Calculated properties

Compound & Space group & Case & Method & Remark & Result \\
\hline
H2 adsorbed on hydroxylated wurtzite ZnO(0001), with 5.6 bridging OH per nm² & - & coverage 0.92 per nm², intact & rev-vdW-DF2//r2SCAN+rVV10 & not checked against measurements; the slab has an unscreened polarization field & adsorption energy (negative if bound) -0.06 eV \\
amorphous In-Ga-Zn oxide (In:Ga:Zn = 1:2:1) & - & O atom (neighbours Ga at 1.81 Å (which has 4 O), Zn at 1.94 Å (5 O), Zn at 2.10 Å (4 O); 3.42 Å from the defect) at interstitial H (charge -1; as H on metal; nearest metals Zn at 1.8 Å, In at 1.9 Å, Zn at 2.8 Å, Ga at 3.0 Å and Zn at 3.2 Å) & r²SCAN & such values missed their lab check; a learned potential made the glass; usually not the lowest form at this charge; includes a lasting rearrangement of the glass; the sign means little, as η is near 1 & quadrupole coupling C_Q of ¹⁷O 3.99 MHz; field-gradient asymmetry η 0.90 \\
C & P6₃/mmc, no. 194 & graphite-type, tensile axis ∥ [2-1-10], all other σij = 0 & rev-vdW-DF2 & - & true tensile stress (at 27.5% tensile strain) 116.0 GPa; true tensile stress (at 30% tensile strain) 116.2 GPa; true tensile stress (at 32.5% tensile strain) 115.2 GPa; true tensile stress (at 35% tensile strain) 114.4 GPa; true tensile stress (at 37.5% tensile strain) 113.2 GPa \\
vapor-phase conversion of HfI₄ and AlH(CH₃)₂ into HfHI₃ and Al(CH₃)₂I by exchange of ligands & - & - & ωB97M-V//ωB97X-D3(BJ) & not checked against measurements & reaction enthalpy at 298 K 24.2 kJ/mol; Gibbs energy of reaction at 100 °C and 1 bar 15.3 kJ/mol; Gibbs energy of reaction at 200 °C and 1 bar 12.2 kJ/mol; Gibbs energy of reaction at 300 °C and 1 bar 9.0 kJ/mol; Gibbs energy of reaction at 400 °C and 1 bar 5.8 kJ/mol \\
a free-standing (101) film of 8 cation layers cut from polar orthorhombic (Pca21) HfO2 & - & polar axis c, with 1 × (O replaced by 2 F) on each face per 36 Å² cell & r2SCAN+rVV10 & not checked against measurements; it may have no barrier to the lower form; only metastable & effective coordination number in cation layer 7 (counted from the polarization's positive face) 6.2; effective coordination number in cation layer 8 (counted from the polarization's positive face) 5.4 \\
Al(C₂H₅)₂(2,4-pentanedionate) on RhAl(110) with Al/Rh termination & - & acac: acetylacetonate & optB88-vdW//rev-vdW-DF2 & the same calculation in rev-vdW-DF2 missed its lab check on binding energies & harmonic free energy of adsorption at 10 Pa (200 °C) -0.05 eV; harmonic free energy of adsorption at 10 Pa (300 °C) 0.30 eV; harmonic free energy of adsorption at 10 Pa (400 °C) 0.65 eV \\
film of HfO₂ on nitrided-SiO₂/Si(001) & - & Si dangling bond (backed by two Si and one O) (charge +1; 0.9 Å into the Si from the Si/SiO2 interface at the channel's upper face; nearest its centre are Si at 0.0 Å, O at 1.6 Å and Si at 2.3 Å) in a stack & PBEsol on HSE06 geometries & atoms' shifts narrowly missed their lab check; one small model of the interface & initial-state Si 2p binding-energy shift caused by the defect (one atom 0.0 Å from the defect's centre) 1.39 eV; initial-state O 1s binding-energy shift caused by the defect (one atom 1.6 Å from the defect's centre) 0.96 eV; initial-state Si 2p binding-energy shift caused by the defect (mean over 2 atoms 2.3 Å from the defect's centre) 0.64 eV; initial-state Si 2p binding-energy shift caused by the defect (one atom 3.0 Å from the defect's centre) 0.47 eV; initial-state Si 2p binding-energy shift caused by the defect (one atom 3.2 Å from the defect's centre) 0.51 eV; initial-state Si 2p binding-energy shift caused by the defect (one atom 3.4 Å from the defect's centre) 0.41 eV \\
HfZrO4 & Pc & Au on Hf's site, polar orthorhombic phase, Hf and Zr in alternate (001) planes, charge -1, atom: O with 1 Au at 2.00 Å, 1 Hf at 2.14 Å and 1 Zr at 2.18 Å, 2.0 Å from the defect & HSE06 ΔSCF on r2SCAN geometries & such values missed their lab check & core-level O 1s binding-energy shift (relative to the same site in the perfect crystal) 0.13 eV; core-level O 1s binding-energy shift (relative to the mean over O's sites in the perfect crystal) -0.11 eV \\
a shorted capacitor of polar (Pca21) Hf0.5Zr0.5O2 (001) between W(110) electrodes & - & 6 cation planes thick, ordered alloy, bcc W strained to fit the film, abrupt single-domain model, polarization counted from cubic fluorite, planes counted from the interface that the polarization points away from & r2SCAN+rVV10 & not checked against measurements & mean cation Bader charge in cation plane 1 2.45 e; mean cation Bader charge in cation plane 2 2.67 e; mean cation Bader charge in cation plane 3 2.67 e; mean cation Bader charge in cation plane 4 2.67 e; mean cation Bader charge in cation plane 5 2.66 e; mean cation Bader charge in cation plane 6 2.28 e \\
tin–antimony neutral-atom pair in isolation & - & spin treatment: unrestricted, state: lowest found & scalar-relativistic r2SCAN & - & expectation value of S² (2.4 Å apart) 0.76 \\
Pd1 Sn1 & Pnma, no. 62 & structure optimized with r2SCAN, axes chosen so that c > a > b & LAK & - & product ρλ of resistivity and mean free path (constant mean free path, along a) 15.0 ×10⁻¹⁶ Ω m²; product ρλ of resistivity and mean free path (constant mean free path, along b) 15.7 ×10⁻¹⁶ Ω m²; product ρλ of resistivity and mean free path (constant mean free path, along c) 20.4 ×10⁻¹⁶ Ω m²; product ρλ of resistivity and mean free path (constant mean free path, from the conductivity's mean over directions) 16.7 ×10⁻¹⁶ Ω m² \\
HfSi & Pnma & Hf on Si's site paired with interstitial Si, lowest such form found & RPBE + dilute-defect thermodynamics with r2SCAN vibrations & not checked against measurements & log10 of the equilibrium concentration per lattice site at 400 °C (stoichiometric crystal) -51.1; log10 of the equilibrium concentration per lattice site at 400 °C (0.2 at.% excess Hf) -39.1; log10 of the equilibrium concentration per lattice site at 400 °C (0.2 at.% excess Si) -59.6 \\
the gas-phase dissociative electron attachment e⁻ + CHCl → CH + Cl⁻ & - & - & r2SCAN-D4//ωB97X-D3(BJ) & not checked against measurements; a ground state's spin is unsure & thermochemical threshold energy at 0 K 0.75 eV \\
amorphous mixed oxide of indium, gallium and zinc in the atomic proportions 5:1:6 & - & Zn atom (bonded to 3 O and 1 H; to 4 O without the defect; 1.99 Å from the defect) at an O vacancy holding one H (charge +1; as H on metal; the missing O was bonded to 2 In and 2 Zn; nearest metals Zn at 2.0 Å, In at 2.2 Å, Zn at 2.2 Å, In at 2.3 Å and Ga at 3.7 Å) & r²SCAN & such values missed their lab check; a learned potential made the glass; the sign means little, as η is near 1 & quadrupole coupling C_Q of ⁶⁷Zn -40.6 MHz; field-gradient asymmetry η 0.98 \\
the gas-phase ion-pair formation e⁻ + Zn(SiH3)2 → Zn(SiH3)⁺ + SiH3⁻ + e⁻ & - & - & ωB97M-V//ωB97X-D3(BJ) & not checked against measurements & thermochemical threshold energy at 0 K 8.23 eV \\
Al3 Ni2 & P-3m1, no. 164 & point defect Cuᵢ & r²SCAN & not checked against measurements & formation energy relative to that of Cu's most stable site (extreme Ni-rich limit, where a native defect costs no energy) 0.00 eV; formation energy relative to that of Cu's most stable site (extreme Al-rich limit, where a native defect costs no energy) 0.85 eV; formation energy relative to that of Cu's most stable site (chemical potentials midway between their two extremes) 0.36 eV \\
Si(111), with one H on each top Si atom & - & ordered monolayer of the alkene C4H8 (Si-H* + R-CH=CH2 → Si-CH2CH2R*, R = ethyl), 3.91 molecules per nm², 2 per cell & r2SCAN+rVV10 on rev-vdW-DF2 geometries & this kind of calculation missed its lab check; such changes were mostly too negative & change in work function on coating (the step in the vacuum level, with no band bending) -0.73 eV \\
anatase-phase TiO₂ in which 2 Ga and 2 Sb replace Ti atoms in a cell of 8 formula units & - & space group P2, lowest-energy configuration sampled, fully relaxed at zero pressure, a ≤ b in the parent anatase frame, single domain, strain held fixed, 0 K & r2SCAN+rVV10 with PBEsol's Born charges and ε∞ & this method missed its lab check & permittivity between fields of ±1 MV/cm (along b) 20.4; polarization induced by 1 MV/cm (along b) 1.72 μC/cm²; energy density stored at 1 MV/cm (along b) 0.86 J/cm³ \\
clean InP(110) & - & reaction As (adatom) + P (top layer) → As (top layer) + P (adatom) (incorporation of an adatom), 1.47 nm² cell & rev-vdW-DF2//r2SCAN+rVV10 & not checked against measurements & incorporation energy (negative if favourable) 0.04 eV \\
the D023 Al3Zr(114) / 2.6 O atoms per nm² / D023 Al3Zr(114) junction & - & listed from the bottom up, close-packed rows parallel, the two leads aligned & r²SCAN & an idealized interface & mean Bader charge of the interlayer's O atoms -1.81 e; shortest O-Al distance 1.78 Å; shortest O-Zr distance 2.16 Å \\
gas-phase dissociative ionization e⁻ + PMe2(iPr) → PMe(iPr) + CH3⁺ + 2 e⁻ & - & - & ωB97M-V//ωB97X-D3(BJ) & not checked against measurements & thermochemical threshold energy at 0 K 12.92 eV \\
β-ZrF₄(100) slab & - & reaction Zr(THF)* + 4 F* → Zr vacancy + ZrF4(THF)(g) at a top Zr atom (originally bonded to 6 F), cell area 1.54 nm² & RPBE//r2SCAN+rVV10 & not checked against measurements & desorption energy of the etch product 0.43 eV \\
aqueous conversion of [Zn(NO3)2(H2O)4] (octahedral, singlet, ligand bound by 2 O) to [Zn(NO3)2(H2O)3] (octahedral, singlet, ligand bound by 3 O) & - & balanced by liquid water; ligand, in any protonation state: nitrate & PBE0-D3(BJ)/SMD//B3LYP-D4 with no outer waters & not checked against measurements & standard Gibbs energy change at 25 °C 0.5 kJ/mol \\
nitrogen-on-oxygen substitutional defect in amorphous indium-gallium-zinc oxide (In:Ga:Zn molar ratio of 2:3:1) & - & on a threefold-coordinated O site with Ga (1.84, 1.85 Å) and In (2.16 Å) neighbors in the pristine host & DD-PBE0 & a learned potential made the glass; not checked against measurements, and a related check on crystals missed; a single hole may be bound too weakly; one site in one model & effective correlation energy U 1.00 eV \\
gas-phase reaction SiCp(OMe)3 → Si(OMe)3 + Cp & - & - & a collision-limit estimate on PBE0-D3(BJ) & not checked against measurements & log10 of an upper bound on the high-pressure rate constant in s⁻¹ (200 °C) -15.2; log10 of an upper bound on the high-pressure rate constant in s⁻¹ (300 °C) -9.1; log10 of an upper bound on the high-pressure rate constant in s⁻¹ (400 °C) -4.8 \\
selenium–rhodium neutral-atom pair in isolation & - & minimum-energy electronic state among those found & scalar-relativistic r2SCAN & - & highest occupied orbital energy (0.3 Å apart) -4.47 eV; highest occupied orbital energy (0.35 Å apart) -1.22 eV; highest occupied orbital energy (0.4 Å apart) -2.56 eV; highest occupied orbital energy (0.45 Å apart) -5.61 eV; highest occupied orbital energy (0.5 Å apart) -5.67 eV; highest occupied orbital energy (0.6 Å apart) -4.81 eV \\
B1 MgO & - & point defect C_O, charge state +4, off-site C (interstitial–vacancy-like), free-carrier scattering neglected, defect concentration 1×10²⁰ cm⁻³ & HSE06 (partly with r2SCAN force constants) + T-matrix and Boltzmann transport & the same calculation in r2SCAN missed its lab check on dopants that give free carriers; the defect's scattering is probably a little low & lattice thermal conductivity at 200 K 45.6 W/(m K); lattice thermal conductivity at 400 K 26.3 W/(m K); lattice thermal conductivity at 600 K 18.5 W/(m K) \\
low-density amorphous InGaZnO₄ (4.75 g/cm³) & - & Zn atom (neighbours O at 1.87, 1.95 and 1.97 Å; nearest metal In at 2.98 Å; 2.03 Å from the defect) at an O vacancy (charge +1; the missing O was bonded to 1 In, 1 Ga and 1 Zn; nearest metals In at 1.8 Å, Zn at 2.0 Å, Ga at 2.8 Å, In at 3.6 Å and Zn at 4.0 Å) & LAK on r2SCAN geometries & a learned potential made the glass; this form is never the stable one in HSE06 & net s spin on the atom (in its PAW sphere) 0.005 electrons; net p spin on the atom (in its PAW sphere) 0.023 electrons; net d spin on the atom (in its PAW sphere) 0.018 electrons \\
(101) surface of α-cristobalite SiO₂ with 4.9 Q³ silanols/nm² & - & band of the symmetric In-C stretch of CH3 bonded to In (one mode per cell) at the reacting site after the step O-H* + InMe3 → O-InMe2* + CH4, simulation cell of 1.6 nm² & r2SCAN+rVV10 & not checked against measurements; the product may have lower forms & infrared intensity (per cell, field normal to the surface) 3.9 km/mol \\
monoanion [TeO(C₂H₃O₂)(OH)₄]⁻ in water solution & - & octahedral, singlet, ligand bound by 1 carboxyl O; ligand, in any protonation state: acetate & B3LYP-D4/C-PCM with no outer waters & - & highest harmonic wavenumber 3743 cm-1 \\
Mn substituting for Sc at the Σ5 (310)[001] symmetric tilt grain boundary in L12 Al3Sc & - & substituting for Sc 1.9 Å from the boundary plane, one solute atom per 1.06 nm² & r²SCAN & not checked against measurements & segregation energy from a substitutional site in bulk Al3Sc (negative if bound) -0.40 eV \\
ZrCl₃(NH₃) + Cl⁻ channel of DEA to gaseous ZrCl₄(NH₃) & - & - & r2SCAN-D4//ωB97X-D3(BJ) & not checked against measurements & thermochemical threshold energy at 0 K 1.25 eV \\